Calculated properties

At the PBEsol ΔSCF on r²SCAN+rVV10 geometries level, a C atom (bonded to 3 H and C) of intact adsorbed MeCHO on hydroxylated anatase TiO2(001), with 4.7 terminal OH per nm² (coverage 0.78 per nm²) (remark: the real surface's full reconstruction is left out; at best metastable, as a reacted form is lower) shows a core-level C 1s binding energy (from the vacuum level of the adsorbate-free surface, calibrated to one measured line) of 291.16 eV.

According to LAK on r²SCAN geometries, an O atom (bonded to 2 In and 2 Zn; 3.19 Å from the defect) at an O vacancy (charge +2; the missing O was bonded to 2 In and 1 Zn; nearest metals Zn at 2.3 Å, In at 2.3 Å, In at 2.5 Å, Zn at 3.0 Å and Zn at 3.1 Å) in amorphous In-Zn oxide (In:Zn = 5:1) (remark: such values missed their lab check; a learned potential made the glass) has a quadrupole coupling C_Q of ¹⁷O of 2.80 MHz.

At the PBEsol on r²SCAN geometries level, Si diffusing by the vacancy mechanism in hexagonal molybdenum phosphide in #187 (on the P sublattice, in a pair with one P vacancy) (remark: not checked against measurements; activation energies built on it missed their lab check) shows a migration barrier (within the (001) plane) of 1.92 eV, a upper bound on the migration barrier (in all three dimensions) of 4.54 eV and a top of the highest hop in which the guest moves (above the lowest guest-vacancy pair) of 1.57 eV.

According to r²SCAN molecular dynamics, one impact of a neutral 15 eV Ar atom on GaN(0001) covered with ¾ Cl per top-layer Ga (normal incidence, aim point 0.1 Å from the highest-lying Ga, line–atom distances 1.78 Å (Cl, 1.8 Å above top) and 1.85 Å (Cl, 1.8 Å above top), 0 K slab) (remark: one trajectory, not a mean) has a kinetic energy of the atoms that stay (at the run's end, after 415 fs) of 3.90 eV, a gain in potential energy (at the run's end, after 415 fs) of 5.60 eV and an energy carried off by the damping that stands for the surrounding solid (at the run's end, after 415 fs) of 4.28 eV.

At the r²SCAN+rVV10 level, a t-Hf$_{0.5}$Zr$_{0.5}$O$_{2}$ (001) slab in vacuum (P42/nmc, 2 cation layers) (indexing cell: 3.6 × 3.6 × 5.2 Å, cation order: alternating Hf/Zr planes, H$_{2}$O coverage: 2 per 26 Å² cell on each face) (remark: not checked against measurements; it may have no barrier to the lower form; sensitive to the arrangement of H; only metastable) shows a spacing between cation layers 1 and 2 (counted from the face with the higher vacuum level) of 2.546 Å.

According to rev-vdW-DF2, an ordered monolayer of the amine C18H39N (R-NH2 → RNH2*, R = octadecyl) on bare (0001)-oriented titanium surface (areal density 3.85 nm⁻², 2-molecule supercell) (remark: this kind of calculation missed its lab check; r2SCAN+rVV10's magnetism here may be an artefact; such changes were mostly too negative; without spin, though the layer may be magnetic) has a change in work function on coating of -2.42 eV.

At the RPBE on rescaled r²SCAN geometries level, the H_i-N_i defect pair in cubic rhodium metal in #225 (separated by 3.94 Å, 1 host atom adjacent to both, 6 Rh around H, 6 Rh around N, 108-site supercell) (remark: not checked against measurements) shows a binding energy (positive if they attract) of -0.048 eV.

At the level of a mean-field microkinetic model on r²SCAN+rVV10//rev-vdW-DF2 (worse than guessing on published processes), ZrI$_{4}$/Al(CH$_{3}$)$_{3}$/H$_{2}$ thermal ALD of ZrAl$_{3}$ on Al-terminated D0₂₃ ZrAl$_{3}$(110) (doses: 10 Pa for 2 s then 100 Pa for 10 s then 100 Pa for 10 s, with 5 s purges) (remark: this model missed its lab check; saturation is unsure, as dense layers rebuild the surface; no growth of ZrAl3, with solid C favoured; that may be false, as this functional puts deposition too far uphill; a gap in growth may be false, as a full layer can jam in the model) shows a net Al growth per cycle (200 °C) of 0.013 atoms/nm² and a net Zr growth per cycle (200 °C) of 0.00 atoms/nm².

According to PBEsol on HSE06 geometries, Mo on In's site next to interstitial F in bixbyite In2O3 in Ia-3 (charge 0, spin 1, on the In site with 6 O at a mean 2.19 Å, about C1 symmetry, nucleus: In with 6 O at 2.13 to 2.25 Å, 3.34 Å from the atom with the most spin) has a quadrupole coupling eQVzz/h of ¹¹⁵In of 150 MHz and a net spin on the atom (in its Voronoi cell) of 0.008 electrons.

At the ωB97X-D3(BJ) level, gaseous NbCl5(thf)⁻ (doublet, anion of: pentachloro(tetrahydrofuran)niobium) shows a largest Cl-Nb-O angle of 180 degrees.

At the optB88-vdW//rev-vdW-DF2 level, the reaction Ir(C2H4)2(acac)* + H* → Ir(C2H4)2* + Hacac* on Ir(211) (Hacac: acetylacetone (enol), acac: acetylacetonate) (remark: this method puts whole depositions too far uphill) shows a reaction energy (each species adsorbed separately) of -1.53 eV.

According to HSE06 on r²SCAN geometries, InGaZnO$_{4}$ in the R3m structure with 11.1% Sb occupancy of the Zn positions (dopant density 1.4×10²¹ cm⁻³) (periodically doped crystal, Ga and Zn segregated by layer, neutral dopants in a C$_{s}$ configuration, cell held at the pristine r2SCAN size and shape, no spin-orbit interaction) (remark: not checked against measurements; another form is close in energy, and other methods may prefer it) has a calculated mean energy of the impurity band in the gap (above the valence band edge) of 1.80 eV, a calculated bottom of the impurity band in the gap (above the valence band edge) of 1.48 eV, a calculated top of the impurity band in the gap (above the valence band edge) of 1.88 eV, a filling of the impurity band in the gap of 100 %, a share on Sb of the impurity band in the gap of 32 % and a share on Sb's neighbors of the impurity band in the gap of 49 %.

At the PBEsol on r²SCAN geometries level, an extra Ag atom in silicon-rich hydrogenated amorphous silicon nitride (SiN:H) with 13% H (charge -1, Fermi level at mid-gap, mean over cells' lowest sites) (remark: not checked against measurements; the glass is a bond-switching model) shows a solution energy (against bulk Ag) of 1.57 eV and a solution energy (against a free Ag atom) of -1.52 eV.

At the r2SCAN meta-GGA level, V_O with added N near the a-Al$_{2}$O$_{3}$/a-InGa$_{3}$Zn$_{2}$O$_{8}$ interface (depth in a-InGa$_{3}$Zn$_{2}$O$_{8}$ = 0.8 Å, relative to interface 2) (remark: one site in one model; a lower structure may be missing; the passivant doesn't stay bonded at the defect; includes a wider rearrangement of the stack; an unsure charge correction; not checked against measurements) shows a passivation reaction energy (negative if exothermic) exchanging atoms with N2 molecules (Fermi level at mid-gap of amorphous InGa3Zn2O8) of 2.48 eV and a passivation reaction energy (negative if exothermic) from NH3, releasing 3/2 H2 (Fermi level at mid-gap of amorphous InGa3Zn2O8) of 3.47 eV.

At the r2SCAN meta-GGA level, an O vacancy with added H near the interface of amorphous HfO2 on amorphous Al2O3 (1.9 Å into the amorphous Al2O3 from interface 1) (remark: one site in one model; a lower structure may be missing; binding against interstitial H probably comes from the glass's unlike sites, not an attraction; not checked against measurements) shows a binding energy (positive if bound) relative to interstitial H 4.6 Å into the amorphous Al2O3 (Fermi level at mid-gap of amorphous HfO2) of 0.61 eV.

At the r²SCAN + T-matrix and Boltzmann transport level, a Br atom occupying an O lattice site in wurtzite zinc oxide in #186 (BTE-RTA, T = 300 K, q = +1, n$_{def}$ = 1e20 cm⁻³, carrier-phonon scattering not included) (remark: this method missed its lab check on dopants that give free carriers; the defect's scattering is probably a little low) shows a phonon frequency (below which 50% of the heat is carried) of 1.9 THz and a phonon mean free path (below which 50% of the heat is carried) of 81 nm.